First-principles data

Within DFT (r2SCAN), orthorhombic Y$_{4}$Sb$_{3}$S in Pmm2 (+1.5% (100) biaxial strain, out-of-plane dimension fixed) is found to have an average DOS within approximately ±0.2 eV of the Fermi level of 0.352 states/eV per atom, an E(ε) − E(0) of 6.350 meV/atom and an average in-plane normal stress (+ tensile, − compressive) of 2.337 GPa.
orthorhombic Ta$_{3}$VNi$_{2}$ in Fmm2 was studied in hybrid DFT (HSE06), where its calculated energy band gap equals 0.00 eV.